formula	space group	system	method	calculated band gap [eV]
tetragonal ordered Cs0.5Rb1.5PdH4	P-4, No. 81	at 1 GPa	HSEsol	4.24